Calculated properties

reaction Ru(cymene)* + O* → Ru* + cyclo[C(CH(CH3)2)CHCHC(CH3)(O)CHCH]* on Ru(10-15), cymene: p-cymene; harmonic transition-state theory on RPBE//rev-vdW-DF2 (remark: only an estimate, as no saddle converged); log10 of the forward rate constant in s⁻¹ at 200 °C, per site at unit coverages -21.9; log10 of the forward rate constant in s⁻¹ at 300 °C, per site at unit coverages -15.9; log10 of the forward rate constant in s⁻¹ at 400 °C, per site at unit coverages -11.7; log₁₀(k_−1/s⁻¹), reverse step, per site with θ = 1 for each reacting adsorbate, T = 300 °C -1.0
α-Al2O3 [R-3c, no. 167], Ta-on-Al substitution; r²SCAN with HSE06 band edges; highest stable charge q 2 e
reaction Rh(C2H4)2(Cp)* → Rh(C2H4)2* + (Cp)* on Al/Rh-terminated RhAl(110); harmonic transition-state theory on r²SCAN+rVV10//rev-vdW-DF2 (remark: the same calculation in rev-vdW-DF2 missed its lab check on barriers; the saddle is mainly another motion than the bond's breaking); 200 °C forward rate constant, log10(k/s⁻¹) 1.9; 300 °C forward rate constant, log10(k/s⁻¹) 3.7; 400 °C forward rate constant, log10(k/s⁻¹) 5.0; log₁₀(k_−1/s⁻¹), reverse step, per site with θ = 1 for each reacting adsorbate, T = 300 °C -11.3; log10 of the reaction probability per gas-surface collision at 300 °C -5.6
gas-phase dissociation InH2(NHtBu)⁻ → InH(NHtBu) + H⁻; ωB97M-V//ωB97X-D3(BJ) (remark: not checked against measurements); ΔE_diss(0 K) 2.71 eV
amorphous HfO2 with 6.7 OH per nm², inhibitor layer of 1-hexyne (bound by BuCCH + OH* → C6H9* + H2O), 1.19 nm² cell; r²SCAN+rVV10 (remark: this method missed its lab check on layers' densities and losses; one patch of a glass that a learned potential made; the full layer is unfavourable at 200 °C and 100 Pa); ΔE per molecule added, θ = 4.2 → 5 nm⁻² 0.89 eV; ΔE per molecule added, θ = 5 → 5.9 nm⁻² 1.15 eV
gaseous Rh(NMe2), name: (dimethylamido)rhodium; ωB97M-V//ωB97X-D3(BJ) (remark: the singlet is spin-contaminated, so the true gap is probably about twice this); ΔE_elec(singlet − triplet) 0.19 eV
rock salt ZnO with Mg on 8.33% of the cation sites, stress-free, one quasi-random Zn44Mg4O48 cell; r²SCAN+rVV10; Bader charge of Zn (average) 1.33 e; Bader charge of Mg (average) 1.75 e; Bader charge of O (average) -1.37 e
8-formula-unit BaTiO3 perovskite supercell with 5 Zr substituted for Ti, one quasi-random cell, stress-free, space group Amm2, pseudocubic axes a ≤ b ≤ c; PBEsol on r²SCAN+rVV10 geometries (remark: not checked against measurements; functionals give different space groups); ⟨Z*_aa⟩ of Ba 2.73 e; site-averaged b-axis Born effective charge of barium 2.77 e; mean barium Born dynamical charge along c 2.77 e; ⟨Z*_aa⟩ of Ti 6.12 e; site-averaged b-axis Born effective charge of titanium 5.44 e; mean titanium Born dynamical charge along c 5.44 e
anion dissociation (SiH2FI⁻ → SiHFI + H⁻, gas phase); ωB97M-V//ωB97X-D3(BJ) (remark: not checked against measurements); ΔE_diss(0 K) 3.55 eV
single Cu adatom on the Co(0001) surface whose outermost layer is one-quarter Mg; transition-state theory on RPBE (remark: not checked against measurements; the added element's arrangement is assumed); hop frequency per pathway in the easiest direction at 25 °C 1500 s⁻¹; hop frequency per pathway in the easiest direction at 100 °C 110000 s⁻¹; hop frequency per pathway in the easiest direction at 250 °C 1.5e+07 s⁻¹; hop frequency per pathway in the easiest direction at 400 °C 2.3e+08 s⁻¹
zinc-blende BAs, B vacancy, total magnetic moment 3 μB for q = 0 and 2 μB for q = -1; DFT-HSE06 (remark: the spin is unsure; such barriers missed their lab check, and real ones can be far lower); activation barrier for capture of an electron at charge 0, Marcus model 1.42 eV; Marcus hole-capture barrier, q = -1 0.53 eV
surface reaction HF(ads) → F(ads) + H(ads) on Al/Ni-terminated NiAl(110); RPBE//rev-vdW-DF2 (remark: not checked against measurements); reaction energy E_rxn, non-interacting separate adsorbates -0.93 eV
amorphous In-Zn-O with In:Zn = 1:5, O atom (bonded to 4 Zn; 3.61 Å from the defect) at an O vacancy holding one H (charge +1; as H on metal; the missing O was bonded to 1 In and 4 Zn; nearest metals Zn at 1.8 Å, Zn at 2.2 Å, In at 2.2 Å, Zn at 2.6 Å and Zn at 2.7 Å); HSE06 on r²SCAN geometries (remark: such values missed their lab check; a learned potential made the glass); C_Q(¹⁷O) 3.31 MHz
polar o-phase (Pca21) Hf0.5Zr0.5O2 (101) film with 8 layers of metal ions and vacuum on both sides, polar c axis, layer-by-layer Hf/Zr ordering, coverage of 1 H2O on each face with 1 H⁺ relocated from the positive to the negative face, both per 37 Å²; r²SCAN+rVV10 (remark: not checked against measurements); surface stress f along the 5.04 Å cell axis (f > 0 for tension) 0.66 N/m; surface stress in the in-plane direction orthogonal to the 5.04 Å edge of the surface cell (positive values tensile) 5.01 N/m; absolute shear surface stress along the 5.04 Å lattice vector 0.75 N/m
orthorhombic TiSi2 [Cmcm, no. 63], Si vacancy, 4c Si position, closest atom Si at 2.38 Å; PBEsol + defect scattering theory (remark: not checked against measurements); orientationally averaged specific residual resistivity (dilute limit) 38.7 μΩ cm per at.%
m-phase HfO2(010) film between TiN(001) contacts, O atom (bonded to 1 Hf at 1.93 Å, 1 Ti at 2.00 Å and 1 La at 2.18 Å; bonded to the added La; 1.9 Å into the monoclinic HfO2(010) from the electrode's outer plane) at La on Hf's site (2.8 Å into the monoclinic HfO2(010) from the electrode's outer plane) in a stack; LAK ΔSCF on r²SCAN geometries (remark: atoms' shifts narrowly missed their lab check; one small model of the interface; the stack has a lower, rebuilt form; the oxide's binding energies are probably too high); O 1s XPS peak position in binding energy (E_F = 0, calibrated to one measured peak) 530.34 eV
dissociative electron attachment to gas-phase SiH3(OAc) yielding H⁻ and SiH2(OAc); CCSD(T)//ωB97X-D3(BJ) (remark: not checked against measurements); thermochemical onset at 0 K 3.27 eV
Ca-Si co-doped wurtzite AlN with 25% Ca and 25% Si on the cation sites, fully relaxed, single Al24Ca12Si12N48 SQS, single domain; DFT-r2SCAN (remark: not checked against measurements); stress-form piezoelectric constant (e31) -0.55 C/m2; stress-form piezoelectric constant (e15) -0.21 C/m2; e31,f -0.84 C/m2
gas-phase dissociative ionization e⁻ + B(SiMe3)Cl2 → B(SiMe3)Cl + Cl⁺ + 2 e⁻; ωB97M-V//ωB97X-D3(BJ) (remark: not checked against measurements); thermochemical onset at 0 K 18.16 eV
gas-phase reaction InH2(NHMe) → InH3 + HN=CH2; CCSD(T)//PBE0-D3(BJ) (remark: not checked against measurements); ΔH‡_298K for a single step 143.6 kJ/mol
Y/1T-HfSe2 monolayer with one upper-face Se monovacancy (one Y atom, no substrate); rev-vdW-DF2 on r²SCAN+rVV10 geometries (remark: the same calculation in r2SCAN+rVV10 missed its lab check; a site away from the opening is lower); −ΔE_ads at the most stable site, relative to the free atom 4.30 eV; energy relative to an adatom on the pristine sheet at its deepest site 0.05 eV
3-atom W cluster on the Cu(100) surface, most stable isomer lying flat on the surface; r²SCAN+rVV10; minimum W–W distance within the cluster 2.34 Å; d_min(Cu_surf) 2.48 Å; net atomic charge summed over the cluster, Bader method 0.62 e; sum of the Hirshfeld spin moments of the cluster atoms 0.0 Bohr magnetons; adhesion energy relative to the free cluster frozen in its supported geometry (positive = bound) 8.73 eV
one Hf atom on free-standing monolayer 1T-PtS2 with two S vacancies, one in each face and as close as they can be; rev-vdW-DF2 on r²SCAN+rVV10 geometries (remark: the same calculation in r2SCAN+rVV10 missed its lab check; may not be converged; the empty opening is metastable); energy at the top of the pass-through barrier, relative to the atom far from the sheet -7.45 eV; energy at the top of the pass-through path measured from the adatom state on the pristine monolayer -1.93 eV
porous carbon-doped oxide (SiCOH) with a methyl-to-silicon ratio of 2:3 (Si27C18O45H54 supercell), reaction Si-CH3 + H2 → Si-H + CH4 of one molecule with one Si-CH3 bond, single typical site: bond length 1.83 Å, Si under attack with 3 O and 1 C neighbors, departing C with 3 H and 1 Si neighbors and angles to the bond of 110°, 110° and 112°; transition-state theory on r²SCAN+rVV10 (remark: not checked against measurements; the glass is a bond-switching model; other bonds change too; no tunnelling or back reaction); pre-exponential factor including the ZPE term at 25 °C (log10 of the value in s⁻¹) 9.0; log10 of the first-order rate constant in s⁻¹ at 400 °C for a molecule adjacent to the bond -13.6; lg r at 400 °C (reaction frequency r per bond in s⁻¹, gas uptake equilibrated at 1 bar) -16.1; pre-exponential factor including the ZPE term at 400 °C (log10 of the value in s⁻¹) 9.1; log10 of the first-order rate constant in s⁻¹ at 900 °C for a molecule adjacent to the bond -4.1; lg r at 900 °C (reaction frequency r per bond in s⁻¹, gas uptake equilibrated at 1 bar) -6.4
α-quartz SiO2 [P3221, no. 154], Pd-on-Si substitution; DFT-r2SCAN; Q_Bader(Pd), q = +2 1.65 e; Q_Bader(Pd), q = 0 1.49 e; Q_Bader(Pd), q = -1 1.32 e; Q_Bader(Pd), q = -3 0.53 e; Q_Bader(Pd), q = -4 0.00 e
rock salt AlN with Li on 16.7% of the cation sites and V on 16.7% of the cation sites, stress-free, one quasi-random Al32Li8V8N48 cell; DFT (LDA) (remark: not checked against measurements); cell parameter a 4.032 Å
Ga2O3 in the amorphous phase, Ga atom (bonded to 4 O; 3.67 Å from the defect) at interstitial H (charge -1; as a hydroxyl; nearest metals Ga at 2.3 Å, Ga at 2.5 Å, Ga at 2.6 Å, Ga at 2.9 Å and Ga at 3.2 Å); HSE06 on r²SCAN geometries (remark: such values missed their lab check; a learned potential made the glass; metals trap two of the electrons, and in HSE06 such forms are almost never as stable as charge +1; includes a lasting rearrangement of the glass; the sign means little, as η is near 1); ⁷¹Ga quadrupolar coupling constant C_Q 13.9 MHz
adsorbate-free Mo(110), surface Mo atom (bonded to 10 Mo, and to N of the adsorbate; level with the adsorbate-free surface's top heavy atom; one of 2 alike) beside intact adsorbed NO, 0.89 nm⁻² coverage; r²SCAN+rVV10; smallest bonded Mo–Mo distance 2.67 Å; length of the longest molybdenum–molybdenum bond 3.29 Å; bond length between surface Mo and adsorbate N 1.98 Å
amorphous mixed oxide of indium, gallium and zinc in the atomic proportions 5:1:6, O atom (neighbours Ga at 1.87 Å (which has 3 O), In at 2.23 Å (5 O), In at 2.29 Å (6 O), In at 2.32 Å (6 O); 2.68 Å from the defect) at an O vacancy (charge +1; the missing O was bonded to 2 In, 1 Ga and 1 Zn; nearest metals Ga at 1.8 Å, In at 2.0 Å, Zn at 2.4 Å, In at 2.7 Å and In at 3.6 Å); LAK on r²SCAN geometries (remark: not checked against measurements; a learned potential made the glass; this form is never the stable one in HSE06); A_iso(¹⁷O) -48.7 MHz; smallest-magnitude principal value of the ¹⁷O hyperfine tensor -35.4 MHz; ¹⁷O hyperfine coupling A_yy (intermediate-magnitude principal value) -35.9 MHz; ¹⁷O hyperfine principal value (largest in magnitude) -74.8 MHz
gaseous Co(Me-amd)2, Me-amd: N,N'-dimethylacetamidinate; r²SCAN-D4//PBE0-D3(BJ) (remark: a ground state's spin is unsure); energy of the doublet relative to the quartet -1.1 kJ/mol
clean (110) surface of RuAl, C atom (in C5CrO5; bonded to O and Cr; one of 2 alike) of reacted Cr(CO)6 (split into C5CrO5 (on Al and Ru) and CO (on Al and Ru)), 1.00 nm⁻² coverage; r²SCAN ΔSCF on r²SCAN+rVV10 geometries (remark: its lab check passed, but had no case like this; other products may be lower); BE(C 1s) relative to the Fermi edge with single-line experimental calibration 285.59 eV
the gas-phase dissociative electron attachment e⁻ + LaH(OMe)2 → La(OMe)2⁻ + H; CCSD(T)//ωB97X-D3(BJ) (remark: not checked against measurements); thermochemical onset at 0 K 1.96 eV